restructured clean m-HfO2(001) after substituting 2 F for each of 5.7 O atoms per nm², removal of one surface atom as HfF4(g), cell area 1.05 nm² by HSE06//r2SCAN+rVV10 (remark: not checked against measurements; an upper bound) => lowest removal energy found among the sites, with any ligands supplied by the surface 3.66 eV
decomposition of surface-bound RuO4 to surface-bound RuO3 and O on Ru(0001) already carrying 5.9 O adatoms per nm², A = 1.02 nm² by optB88-vdW//rev-vdW-DF2 (remark: the same calculation in rev-vdW-DF2 missed its lab check on clean surfaces' barriers; no saddle was found on the path) => maximum energy along the proposed reaction path, relative to the gas-phase reactant -3.42 eV
HF2⁻ attack on a Si(OH)F2-OSiH3 cluster representing SiO2 with Si–O bond rupture in aqueous medium, associative pathway, 3 additional explicit waters, etchant concentration 1 mol/L by LC-ωPBE-D3(BJ)/SMD//B3LYP-D4 (remark: this method missed its lab check; in ωB97M-V/SMD it lies below a neighboring minimum, so is no barrier from that side) => ΔG‡ for H transfer via TS3 measured from the separated reactants at 25 °C 9.7 kJ/mol
otherwise H-covered GaN(0001), with one Sc atom in the nearest like top site that isn't bonded to the site, reaction NH2* + H* → NH3(g) (recombinative desorption) at two neighbouring top atoms (Ga-NH2 and Ga-H), H on three top atoms in four, 1.05 nm² cell by rev-vdW-DF2//r2SCAN+rVV10 (remark: not checked against measurements; the surface rearranged as it relaxed) => E_rxn to fully separated products 2.63 eV, energy of reaction to the adsorbed products (desorption not included) 1.73 eV, energy needed to release the adsorbed product into the gas phase 0.89 eV
clean Si(111)-2×2 with adatoms, band of the wag of SiH2 bonded to Cl and Si (one mode per cell) at the reacting site after the step SiH2Cl2(g) → SiH2Cl* + Cl* (at an adatom and the nearest rest atom (bare Si and bare Si)), simulation cell of 1.5 nm² by GGA-PBEsol (remark: the product may have lower forms) => harmonic frequency ω 749 cm^-1
nickel monoaluminide (NiAl) (No. 221), Al randomly substituted for Ni, c = 11.8/100 per lattice site, or 24% relative to Ni sites only, static ions, directional average by LDA + Kubo-Greenwood on PBEsol geometries (remark: not checked against measurements; a cell changed shape, which a film might not allow) => residual electrical resistivity 41.5 μΩ·cm, residual electrical resistivity normalized by defect concentration 3.5 μΩ cm per % of sites
H at an interstitial site in a-In2O3, sample #2, 180 atoms by r²SCAN (remark: a learned potential made the glass; not checked against measurements) => average site energy over all O sites, referenced to the lowest-energy configuration found, q = +1 0.93 eV, spread (standard deviation) of the site energies over all O sites, charge state +1 0.37 eV
hydroxylated α-cristobalite SiO2(101) (single silanols, 4.9 OH/nm²), O atom (in C3H9AlNO; bonded to C and Al; accepting an H bond from O) of the adsorbed product of the step O-AlMe(OiPr)* + NH3 → O-Al(NH2)(OiPr)* + CH4 (earlier: AlMe2(OiPr) monomer binds at O-H and loses Me as CH4), adsorbate coverage of 0.61 per nm² by r2SCAN ΔSCF on r2SCAN+rVV10 geometries (remark: its lab check passed, but had no case like this; the product may have lower forms) => O 1s BE (vs. E_vac of the adsorbate-free surface, one-point calibration to experiment) 536.91 eV, oxygen 1s core-electron binding energy shift (ΔCEBE) from the same level in the substrate -1.06 eV, initial-state contribution to the substrate-referenced oxygen 1s binding-energy shift -0.87 eV, O 1s XPS shift due to final-state effects, measured from the substrate's own peak -0.19 eV
EtCpH(ads) on Ir(211), EtCpH: 1-ethylcyclopentadiene by rev-vdW-DF2 => ΔZPVE on adsorption 0.02 eV, net QTAIM charge on the adsorbate -0.04 e, adsorption-induced work function shift Δφ for a surface area of 1.09 nm² per adsorbate -0.98 eV, ω_max of the adsorbate (harmonic) 3091 cm^-1
InGaZnO4 (P2/m), Os on Ga's site, Ga and Zn ordered in rows, charge +2, spin 1/2, about Cs symmetry, nucleus: In with 6 O at 2.13 to 2.26 Å, 3.68 Å from the atom with the most spin, mean of 2 alike by DD-PBE0 on HSE06 geometries (remark: the sign means little, as η is near 1) => ¹¹⁵In nuclear quadrupole coupling constant 157 MHz
adsorbed Al(Me-amd)(CH3)2 on CoAl(110) with Al/Co termination, Me-amd: N,N'-dimethylacetamidinate by rev-vdW-DF2 (remark: this method missed its lab check on binding energies; a bond is so stretched that an adsorbate may be little more than its pieces) => Gibbs free energy change on adsorption (harmonic) at 200 °C and 10 Pa -0.41 eV, Gibbs free energy change on adsorption (harmonic) at 300 °C and 10 Pa -0.08 eV, Gibbs free energy change on adsorption (harmonic) at 400 °C and 10 Pa 0.25 eV
the aqueous cleavage of the Si-N bond of Si(NH2)2(OH)-NHSiH3 (a cluster model of silicon nitride) by acetic acid, 3 further explicit waters, etchant at 1 mol/L, associative path by ωB97M-V/SMD//B3LYP-D4 (remark: this method missed its lab check; probably overstates the barrier, as another protonated group would leave first; ωB97M-V's Si-N barriers are far below those from measured etch rates) => maximum Gibbs energy rise from the reactants or any minimum to a later transition state at 25 °C 57.6 kJ/mol, per-bond log10 TST rate (rate in s⁻¹) for 1 M etchant at T = 25 °C 2.7
gas-phase dissociative ionization e⁻ + AlMe(iPr) → Al(iPr) + CH3⁺ + 2 e⁻ by PBE0-D3(BJ)//ωB97X-D3(BJ) (remark: not checked against measurements) => 0 K thermochemical limit for the reaction 11.99 eV
the reaction CH3CN* → CH2CN* + H* on Co/Si-terminated CoSi(100) by harmonic transition-state theory on r2SCAN+rVV10//rev-vdW-DF2 (remark: the same calculation in rev-vdW-DF2 missed its lab check on barriers; the slab's lower magnetic state isn't used) => log10(k_f/s⁻¹) at 200 °C 1.3, log10(k_f/s⁻¹) at 300 °C 3.3, log10(k_f/s⁻¹) at 400 °C 4.7, log10 of the reverse rate coefficient in s⁻¹ per surface site at 300 °C, for unit coverages of the reacting species 8.0, log10 of the probability of reaction per surface impingement from the gas at 300 °C -0.5
bond scission in adsorbed CH3O yielding CH3* + O* on the Ni/Si termination of NiSi(010) (Miller indices for b < a < c) by RPBE//rev-vdW-DF2 => transition-state energy relative to the adsorbed reactant 1.37 eV
a-In–Ga–Zn–O with cation ratio In:Ga:Zn = 5:1:3, O atom (neighbours Ga at 1.86 Å (which has 4 O), In at 2.10 Å (5 O), In at 2.27 Å (6 O); 2.73 Å from the defect) at an O vacancy (charge +2; the missing O was bonded to 1 In, 1 Ga and 2 Zn; nearest metals Zn at 2.0 Å, Zn at 2.3 Å, In at 2.6 Å, Ga at 2.9 Å and Ga at 3.2 Å) by LAK with a full core hole on r2SCAN geometries (remark: such values missed their lab check; a learned potential made the glass; includes a lasting rearrangement of the glass) => O K-edge onset energy relative to that of the same atom in the defect-free cell -0.60 eV, centre-of-gravity shift of the O K-edge absorption spectrum with respect to the same atom in the defect-free cell -0.20 eV
adsorbed Ta(CH3OH)(NH) species on the N-terminated (10-11) facet of ε-phase TaN by rev-vdW-DF2 => minimum bond length from adsorbed-species tantalum to surface nitrogen 2.09 Å, shortest tantalum-tantalum bond from adsorbate to surface 2.69 Å, minimum bond length from adsorbed-species nitrogen to surface tantalum 2.17 Å, carbon–hydrogen bond length in the adsorbate 1.10 Å, tantalum–oxygen bond length in the adsorbate 2.18 Å, carbon–oxygen bond length in the adsorbate 1.45 Å
O-covered Mo(110) (0.50 ML, threefold sites, 2×1), C atom (in C11H13Hf; bonded to 3 H and Hf) of reacted HfCp2Me2 (split into C11H13Hf (on O) and CH3 (on Mo)), adsorbate coverage of 0.89 per nm² by r2SCAN on r2SCAN+rVV10 geometries (remark: other products may be lower) => ground-state q_Bader(C) -0.38 e, Bader atomic charge q(C) in the core-hole final state, hole charge counted -1.22 e, gain in QTAIM electron population of the adsorbate due to the core hole (exaggerates the charge transfer) 0.41
a-Si3N4 slab terminated by NH2 (4.3 nm⁻²) and NH (4.3 nm⁻²), reaction N-H* + MoO2Br2 → N-MoO2Br* + HBr at a full inhibitor layer of acetylacetone (enol) (bound by Hacac + NH2* → C5H7O2* + NH3; 3.4 per nm²), 1.16 nm² surface unit cell, gas-phase pressure of 10 Pa by transition-state theory on HSE06-D3(BJ)//r2SCAN+rVV10 (remark: not checked against measurements; its edge-sharing tetrahedra may be unusually reactive; one patch of a glass that a learned potential made; other bonds change too; the separated products may be too high; the slab has a lower form; with estimated vibrations) => Arrhenius activation energy for desorption of the gaseous product at 400 °C 0.61 eV, log10 k in s⁻¹ for the product desorption step at 400 °C 10.9
elementary step SiBrI2* → SiI2* + Br* on the Si-terminated (210) surface of TiSi (cell with b < c < a) by optB88-vdW//rev-vdW-DF2 (remark: not checked against measurements; a bond is so stretched that an adsorbate may be little more than its pieces) => reaction energy for separately adsorbed reactants and products -0.22 eV
Σ65 (810)[001] symmetric tilt grain boundary in fcc Cu by r²SCAN (remark: a lower structure may exist; may depend on the cell's size) => shortest Cu–Cu interatomic distance 2.32 Å
gaseous HfF2Cl⁺, singlet, cation of: chlorodifluorohafnium by ωB97X-D3(BJ) => energy of zero-point vibrations 0.145 eV
gaseous InBr2(SMe2), name: dibromo(dimethyl sulfide)indium by ωB97M-V//ωB97X-D3(BJ) (remark: not checked against measurements) => adiabatic electron affinity 2.88 eV
gas-phase dissociative ionization e⁻ + BH2(NEt2) → BH2⁺ + NEt2 + 2 e⁻ by CCSD(T)//ωB97X-D3(BJ) (remark: not checked against measurements) => 0 K thermochemical limit for the reaction 13.84 eV